Calculated properties

Calculations on a Hg atom occupying an Ag lattice site in chalcopyrite AgGaSe2 (space group I-42d, #122) (1/10 substitution) with mBEEF (remark: doubtful: it includes the strain energy of another functional's geometry) yield a substitution energy of 1.07 eV.
With PBEsol, we obtain for the (100) surface of Sr2RuCuO6 (space group I4/m) (10.5 Å film) a vacuum work function of 5.10 eV.
With PET-OMat-S (machine-learned potential), we obtain for a Zn atom occupying an Al lattice site in Hf3RhCu2Al3 (space group P31m, #157) (1/9 substitution) a substitution energy of 0.70 eV.
Calculations on TiSi (space group Cmcm) with PBEsol yield a density of states N(E) averaged over approximately E_F ± 0.2 eV of 0.376 states/eV per atom and a mean magnitude of the group velocity on the Fermi surface of 3.369 10⁵ m/s.
Calculations on Cu4Al3 (space group R3) with PET-MAD-S 1.6 (machine-learned potential) yield a ΔE_f of -0.13 eV atom⁻¹.
Calculations on Cs2Ge3Te5 (space group C2/m, #12) with r²SCAN yield a cell volume per atom of 39.0 Å³ per atom.
With PET-OMat-S (machine-learned potential), we obtain for a neutral Zr vacancy in Zr2TiNi9 (space group P4/mmm) (48-atom cell, from the pure elements) an E_form of 3.04 eV.
Calculations on a Te atom occupying a Si lattice site in Cu2HgSiS4 (space group Pmn2_1, #31) (1/4 substitution) with HSE06 yield a calculated largest gap near E_F of 1.518 eV and a calculated energy of the lowest unoccupied state relative to the highest occupied state of 1.518 eV.
Calculations on Cs2AgAuCl2F4 (space group Fmmm, #69) with SevenNet-l3i5+D3(BJ) (machine-learned potential) yield a frequency of the highest optical mode at Γ in the computed cell of 420.3 cm⁻¹.
With MACE-MPA-0 (machine-learned potential), we obtain for Ir3RuO8 (space group R-3, #148) an incompressibility of 264 GPa.
Calculations on Ga5Al3N6P2 (space group Cm, #8) with HSE12s yield a density of states N(E) averaged over approximately E_F ± 0.4 eV of 0.006 states/eV per atom.
With HSE06, we obtain for a neutral Zr monovacancy (4-fold site) in Zr3PbO8 (space group I-42m, #121) (pure-element reservoirs, 24-atom supercell) an E_form of 16.84 eV.
Calculations on the (110) surface of rutile MoO2 (space group P42/mnm) (13.1 Å film) with PBEsol (remark: doubtful) yield a vacuum work function of 4.21 eV. Measurements on MoO2 (P21/c) find a work function of 5.9 eV (photoemission spectroscopy).
With PBEsol, we obtain for IrPdGe2 (space group Pmn2_1, #31) an incompressibility of 176 GPa.
Calculations on MoWO6 (space group P1, #1) with HSE06 (remark: doubtful: it includes the strain energy of another functional's geometry) yield an alloy formation enthalpy from the Cc parent compounds MoO3 and WO3 of 0.287 meV/atom.
With r2SCAN+SOC, we obtain for Ti3Sb (101) (space group I4/mcm, #140) (4.6 Å thick film) (remark: doubtful: it includes the strain energy of another functional's geometry) an E_surf of 1.44 J/m2.